Task: estimate the DFT (r2SCAN) result for a (001)-oriented surface of Fe₇Co (space group #12) (terminated by Fe over Fe, Fe and Co).
Answer: work function φ 3.94 eV

Q: What does DFT (r2SCAN) give for the (10-10) surface of ScRu6P4 (space group P-6m2) (ending in Ru over 2 Ru)?
A: The work function φ is 4.74 eV.